[r²SCAN] amorphous 1:4:1 indium-gallium-zinc oxide, Ga atom (bonded to 6 O; to 5 O without the defect; 2.53 Å from the defect) at an O vacancy holding two H (charge +2; as one H on metal and a hydroxyl; the missing O was bonded to 1 In, 1 Ga and 2 Zn; nearest metals Zn at 1.9 Å, Zn at 2.0 Å, Ga at 2.2 Å, In at 2.4 Å and Ga at 3.5 Å) (remark: not checked against measurements; a learned potential made the glass; the structure isn't a minimum in HSE06; without the cell's charged background, about 0.2 eV higher per unit of positive charge; with the core hole its sign may differ): initial-state Ga 1s binding-energy shift (relative to its element's mean in the defect-free film) = 0.43 eV, initial-state Ga 1s binding-energy shift (relative to the same atom without the defect) = 0.39 eV
[dielectric-dependent r²SCAN hybrid on r²SCAN geometries] AlAs (F-43m), Cu in an interstitial site at the Al core of the perfect 60° dislocation, Burgers vector 1/2⟨110⟩, line along ⟨110⟩, glide plane (111), core structure: glide set, with a 5/7 ring and a single period, one defect per 16.1 Å of line (remark: the same calculation in r2SCAN missed its lab check in Si; includes the potential of a charged line, which depends on the cell): binding energy to the dislocation (positive if they attract, Fermi level at mid-gap, charge -1 at the core and +1 in the bulk) = 0.55 eV
[r²SCAN] HfZrO4 (Pc), C on O's site next to Si on Hf's site, polar orthorhombic phase, Hf and Zr in alternate (001) planes, charge +2, at a 4-fold site of O, C1 symmetry, atom: the defect's Si, with 4 O and 1 C as neighbours: single-atom (Einstein) wavenumber (stiffest axis, with all other atoms held) = 606 cm-1, single-atom (Einstein) wavenumber (middle axis, with all other atoms held) = 558 cm-1, single-atom (Einstein) wavenumber (softest axis, with all other atoms held) = 365 cm-1
[HSE06 on r²SCAN geometries] AlN(10-10), with one NH2 on each top Al and one H on each top N, recoil ejection of NH from the surface, kick along the outward normal to the group NH as a whole, which has 3 N-Al bonds to the surface and whose N lies 2.61 Å below the highest atom, 0.93 nm² cell at 0 K (remark: not checked against measurements): frozen-atom removal energy (to take neutral NH far away with every atom frozen) = 7.70 eV
[HSE06-D3//r²SCAN+rVV10] acetic acid adsorbed on hydroxylated monoclinic ZrO2(001), with 7.5 bridging OH per nm², 0.93 intact molecules per nm² (remark: not checked against measurements; at best metastable, as a reacted form is lower in r2SCAN+rVV10): adsorption energy (negative if bound) = -1.27 eV
[HSE06] monoclinic HfO2 (P21/c), Mg on Hf's site next to W on Hf's site, charge +1, spin 1/2, about C1 symmetry, nucleus: Hf with 7 O at 2.03 to 2.21 Å, 2.17 Å from the atom with the most spin (remark: this charge is never the stable one): net spin on the atom (in its Voronoi cell) = -0.011 electrons, net s spin on the atom (in its PAW sphere) = -0.001 electrons, net p spin on the atom (in its PAW sphere) = -0.001 electrons, net d spin on the atom (in its PAW sphere) = -0.012 electrons
[PBEsol on rescaled r²SCAN geometries] TaSi2 (P6222), interstitial S, most stable site, S taken from S2 gas (remark: not checked against measurements): solution energy (without zero-point energy) = 4.11 eV, solution energy (with zero-point energy from r2SCAN) = 4.14 eV
[DD-PBE0 on HSE06 geometries] beta-Ga2O3, Re(Ga) defect, charge +3, spin 1/2, on the Ga site with 6 O at a mean 2.00 Å, about Cs symmetry, nucleus: O with 1 Re at 1.88 Å and 2 Ga at 1.92 to 2.13 Å, 1.88 Å from the atom with the most spin, mean of 2 alike: isotropic ¹⁷O hyperfine coupling a = -0.79 MHz, axial ¹⁷O hyperfine coupling b (A∥ = a + 2b) = -12.4 MHz, quadrupole coupling eQVzz/h of ¹⁷O = -2.31 MHz, net spin on the atom (in its Voronoi cell) = 0.061 electrons
[HSE06] B on Si's site with added H near the interface of pseudomorphic Si0.75Ge0.25 on Si(001), located in Si0.75Ge0.25, interface 1 at a distance of 0.7 Å (remark: one site in one model; a metastable level; the passivant doesn't stay bonded at the defect; this method missed its lab check): transition level above valence band of Si0.75Ge0.25 (-1/-2) = 0.46 eV
[transition-state theory on rev-vdW-DF2//r²SCAN+rVV10] CdF2(111) surface, ligand transfer F* + SiHCl(CH3)2 → Cl* + SiHF(CH3)2, which hands Cl to a top Cd atom (originally bonded to 7 F), surface area of 1.50 nm² per cell (remark: r2SCAN+rVV10 missed its lab check on barriers): log10 of the rate of crossing the barrier in s⁻¹ (from the gas at 1 Torr, per free site, 150 °C) = 1.7, log10 of the rate of crossing the barrier in s⁻¹ (from the gas at 1 Torr, per free site, 250 °C) = 1.6, log10 of the rate of crossing the barrier in s⁻¹ (from the gas at 1 Torr, per free site, 350 °C) = 1.5, log10 of the rate constant of crossing the barrier in s⁻¹ (from the adsorbed state, 150 °C) = 8.8, log10 of the rate constant of crossing the barrier in s⁻¹ (from the adsorbed state, 250 °C) = 9.4, log10 of the rate constant of crossing the barrier in s⁻¹ (from the adsorbed state, 350 °C) = 9.8
[harmonic transition-state theory on rev-vdW-DF2] *HCOOH → *COOH + *H on PF3*-precovered Ru(0001), 2.9 PF3* nm⁻², in-plane cell area 1.02 nm² (remark: this method missed its lab check on clean surfaces' barriers): log10 of the forward rate constant in s⁻¹ (200 °C) = 9.8, log10 of the forward rate constant in s⁻¹ (300 °C) = 10.2, log10 of the forward rate constant in s⁻¹ (400 °C) = 10.5, log10 of the backward rate constant in s⁻¹ (300 °C, per site at unit coverages) = 4.4
[BEEF-vdW on rev-vdW-DF2 geometries] adsorbate-free Rh(111) surface, ordered monolayer of the phosphonic acid C10H6F17O3P (R-PO(OH)2 → RPO3H* + ½ H2, R = 1H,1H,2H,2H-perfluorodecyl), coverage 3.22 molecules nm⁻², 2 per surface cell (remark: this kind of calculation missed its lab check; such changes were mostly too negative): change in work function on coating = -0.44 eV
[PW6B95-D3(BJ) on a saddle from the learned potential OrbMol-v2] gas-phase insertion Ru(CH3)Cp(CO)2 + SiCl2 → Ru(SiCl2CH3)Cp(CO)2 (remark: not checked against measurements; DFT didn't confirm this saddle): transition-state electronic energy relative to the separated reactants (singlet path) = 63.6 kJ/mol
[transition-state theory on rev-vdW-DF2 with r²SCAN+rVV10's prefactor] one In adatom on unpassivated Si(100) with buckled Si–Si dimers in a p(2×2) arrangement (remark: the same calculation in r2SCAN+rVV10 missed its lab check on barriers; the search for paths was incomplete): rate per path of hopping in the easiest direction (25 °C) = 2.7e+08 s⁻¹, rate per path of hopping in the easiest direction (100 °C) = 1.8e+09 s⁻¹, rate per path of hopping in the easiest direction (250 °C) = 1.6e+10 s⁻¹, rate per path of hopping in the easiest direction (400 °C) = 5.3e+10 s⁻¹
[BEEF-vdW on rev-vdW-DF2 geometries] adsorbate-free rutile-type SnO2(110), ordered monolayer of the carboxylic acid C9H18O2 (R-COOH → RCOO* + H*, R = octyl, H* on a surface anion) (remark: not checked against measurements; sensitive to the slab's thickness; a small difference, which magnifies errors): reaction energy per added molecule (on going from 2.33 to 3.11 per nm², negative if favourable) = -2.2 eV
[rev-vdW-DF2] Al(CH3)3(ads) → Al(CH3)2(ads) + CH3(ads) on Al3Ta(110) (Al termination, Br precoverage 7.2 nm⁻²), in-plane cell area 1.4 nm² (remark: the layer has a lower arrangement that the search missed; the surface itself rearranges; counts from the reactant's rearranged layer; may include a further rebuilding of the surface): Al-C distance in the transition state (breaking bond) = 2.81 Å, magnitude of the transition state's imaginary frequency (rigid slab) = 70 cm-1, net Bader charge on the adsorbate in the transition state = 0.08 e, zero-point correction to the forward barrier = 0.02 eV
[r²SCAN] amorphous 1:1:4 indium-gallium-zinc oxide, O atom (bonded to 1 In, 1 Ga and 2 Zn; 3.25 Å from the defect) at an O vacancy holding one H (charge +1; as H on metal; the missing O was bonded to 1 In and 3 Zn; nearest metals Zn at 1.8 Å, Zn at 1.8 Å, Zn at 2.0 Å, In at 2.4 Å and Ga at 3.6 Å) (remark: not checked against measurements; a learned potential made the glass; without the cell's charged background, about 0.2 eV higher per unit of positive charge; with the core hole its sign may differ): initial-state O 1s binding-energy shift (relative to its element's mean in the defect-free film) = 0.77 eV, initial-state O 1s binding-energy shift (relative to the same atom without the defect) = 0.27 eV
[PBE0-D3(BJ)/SMD//B3LYP-D4] OH⁻-induced Ge–Ge cleavage of GeH2(GeH3)-GeH3 in water (cluster model for Ge), direct path (no adduct), 1 extra explicit water, 1 M etchant (remark: this method missed its lab check; the change with temperature is unreliable; with so few waters the barrier may be far off; ωB97M-V's barriers for Ge and SiGe are far above those from measured etch rates): log10 of the Eyring rate per bond in s⁻¹ (80 °C, 1 mol/L of etchant) = -1.2
[PBEsol ΔSCF on r²SCAN geometries] C-type Sc2O3, (N(O) + F(O)) complex, charge 0, atom: N with 4 Sc at 2.03 to 2.10 Å, part of the defect (remark: such values missed their lab check): core-level N 1s binding-energy shift (relative to N on O's site at charge -1) = 0.33 eV
[HSE06-D3(BJ)//r²SCAN+rVV10] chlorinated α-Al2O3(0001) with surface densities of 5.1 nm⁻² terminal Cl and 5.1 nm⁻² bridging OH, reaction O-H* + Hf(NEtMe)4 → O-Hf(NEtMe)3* + HNEtMe (first ligand exchange), A = 1.37 nm² per surface cell (remark: not checked against measurements; other bonds change too): reaction energy (from the separated reactants to the separated products) = 0.14 eV, reaction energy (from the separated reactants to the adsorbed products, before desorption) = -0.42 eV, desorption energy of the gaseous product = 0.56 eV
[r²SCAN] polar orthorhombic (Pca21) HfO2 with La on 6.25% of the cation sites and H on 3.12% of the anion sites, stress-free, one Hf30La2O62H2 SQS, monodomain, 1 = long axis, 3 = polarization direction with fluorite as the nonpolar reference (remark: not checked against measurements): piezoelectric constant d33 = -1.9 pm/V, piezoelectric constant d31 = -4.2 pm/V, piezoelectric constant d32 = -1.6 pm/V, piezoelectric constant d15 = -4.0 pm/V, piezoelectric constant d24 = 5.7 pm/V, piezoelectric constant d33,f of a clamped film (along c) = -3.58 pm/V
[r²SCAN+rVV10] Mo(110) bearing 0.5 ML O at threefold hollow sites in a (2×1) arrangement, band of the bend of OH bonded to three Mo (the higher in wavenumber of 2 such; one mode per cell) at the reacting site after the step H2O → OH* + H* (H2O dissociates at a bond to H), in-plane cell area of 1.1 nm² (remark: such values missed their lab check in r2SCAN+rVV10; the product may have lower forms): harmonic wavenumber = 671 cm-1, harmonic wavenumber with D in place of H = 512 cm-1
[r²SCAN on HSE06 geometries] Si2N2O (Cmc21), Bi(Si) defect, charge 0, spin 1/2, about C1 symmetry, nucleus: N with 2 Si at 1.68 Å and 1 Bi at 2.11 Å, 3.95 Å from the atom with the most spin: quadrupole coupling eQVzz/h of ¹⁴N = -2.43 MHz, net spin on the atom (in its Voronoi cell) = 0.230 electrons
[RPBE//rev-vdW-DF2] the reaction Al(CH3)3* → Al(CH3)2* + CH3* on Al-terminated RuAl(100) precovered with 2.5 Me-amd per nm², 1.61 nm² cell, Me-amd: N,N'-dimethylacetamidinate (remark: the layer rearranges into a higher form than its reference, and a lower one may exist): reverse activation barrier from the separately adsorbed products = 0.84 eV